First-principles data

DFT (r2SCAN) gives rhombohedral In2MgBa4 (R-3m) an interband contribution to ε_2 at 0.5 eV of 33, an interband contribution to ε_2 at 0.75 eV of 21, an interband contribution to ε_2 at 1 eV of 18, an interband contribution to ε_2 at 1.25 eV of 23, an interband contribution to ε_2 at 1.5 eV of 13 and an interband contribution to ε_2 at 2 eV of 16.
DFT (r2SCAN) predicts that Y4Ir7Ga6 (Im-3m) has an interband contribution to ε_2 at 0.5 eV of 73, an interband contribution to ε_2 at 0.75 eV of 68, an interband contribution to ε_2 at 1 eV of 32, an interband contribution to ε_2 at 1.25 eV of 23, an interband contribution to ε_2 at 1.5 eV of 14 and an interband contribution to ε_2 at 2 eV of 15.
DFT (r2SCAN) predicts that trigonal CuCoHf2Ge2 (P3m1) has an interband contribution to ε_2 at 0.5 eV of 0.29, an interband contribution to ε_2 at 0.75 eV of 5.9, an interband contribution to ε_2 at 1 eV of 31, an interband contribution to ε_2 at 1.25 eV of 24, an interband contribution to ε_2 at 1.5 eV of 21 and an interband contribution to ε_2 at 2 eV of 23.
DFT (r2SCAN) gives tetragonal Sc4AsTe3 (I4/mmm) an interband contribution to ε_2 at 0.5 eV of 27, an interband contribution to ε_2 at 0.75 eV of 24, an interband contribution to ε_2 at 1 eV of 7.8, an interband contribution to ε_2 at 1.25 eV of 4.1, an interband contribution to ε_2 at 1.5 eV of 3.9 and an interband contribution to ε_2 at 2 eV of 3.5.
DFT (r2SCAN) predicts that cubic Ga2Ni6Nd3 (Im-3m) has an interband contribution to ε_2 at 0.5 eV of 96, an interband contribution to ε_2 at 0.75 eV of 62, an interband contribution to ε_2 at 1 eV of 39, an interband contribution to ε_2 at 1.25 eV of 32, an interband contribution to ε_2 at 1.5 eV of 38 and an interband contribution to ε_2 at 2 eV of 24.
DFT (r2SCAN) gives tetragonal RhNbTa2 (P4/mmm) an interband contribution to ε_2 at 0.5 eV of 66, an interband contribution to ε_2 at 0.75 eV of 74, an interband contribution to ε_2 at 1 eV of 58, an interband contribution to ε_2 at 1.25 eV of 48, an interband contribution to ε_2 at 1.5 eV of 41 and an interband contribution to ε_2 at 2 eV of 27.
r2SCAN+rVV10 gives cubic U3Sb4 (I-43d) an interband contribution to ε_2 at 0.5 eV of 39, an interband contribution to ε_2 at 0.75 eV of 29, an interband contribution to ε_2 at 1 eV of 26, an interband contribution to ε_2 at 1.25 eV of 21, an interband contribution to ε_2 at 1.5 eV of 20 and an interband contribution to ε_2 at 2 eV of 20.
DFT (r2SCAN) gives Nb2VRu9 (P4/mmm) an interband contribution to ε_2 at 3 eV of 25 and an interband contribution to ε_2 at 5 eV of 11.
DFT (r2SCAN) gives trigonal SnZn8Mg3 (P3m1) an interband contribution to ε_2 at 0.5 eV of 242, an interband contribution to ε_2 at 0.75 eV of 143, an interband contribution to ε_2 at 1 eV of 95, an interband contribution to ε_2 at 1.25 eV of 72, an interband contribution to ε_2 at 1.5 eV of 51 and an interband contribution to ε_2 at 2 eV of 30.
DFT (r2SCAN) predicts that orthorhombic Sc4AsSe3 (Cmmm) has an interband contribution to ε_2 at 3 eV of 4.8 and an interband contribution to ε_2 at 5 eV of 9.4.
DFT (r2SCAN) gives orthorhombic RhRu5Ta2 (Pbam) an interband contribution to ε_2 at 0.5 eV of 103, an interband contribution to ε_2 at 0.75 eV of 60, an interband contribution to ε_2 at 1 eV of 51, an interband contribution to ε_2 at 1.25 eV of 36, an interband contribution to ε_2 at 1.5 eV of 23 and an interband contribution to ε_2 at 2 eV of 22.
DFT (r2SCAN) gives tetragonal In7Ba2Si (P-4m2) an interband contribution to ε_2 at 3 eV of 14 and an interband contribution to ε_2 at 5 eV of 4.3.
DFT (r2SCAN) predicts that monoclinic Y6P5F (C2/m) has an interband contribution to ε_2 at 3 eV of 7.3 and an interband contribution to ε_2 at 5 eV of 7.6.
DFT (r2SCAN) gives orthorhombic Pd2TmGe (Pnma) an interband contribution to ε_2 at 3 eV of 12 and an interband contribution to ε_2 at 5 eV of 7.3.
DFT (r2SCAN) gives orthorhombic Sn3Mg4 (Immm) an interband contribution to ε_2 at 0.5 eV of 101, an interband contribution to ε_2 at 0.75 eV of 61, an interband contribution to ε_2 at 1 eV of 30, an interband contribution to ε_2 at 1.25 eV of 20, an interband contribution to ε_2 at 1.5 eV of 16 and an interband contribution to ε_2 at 2 eV of 28.
DFT (r2SCAN) gives SrIrSi2 (Cmcm) an interband contribution to ε_2 at 3 eV of 8.7 and an interband contribution to ε_2 at 5 eV of 6.0.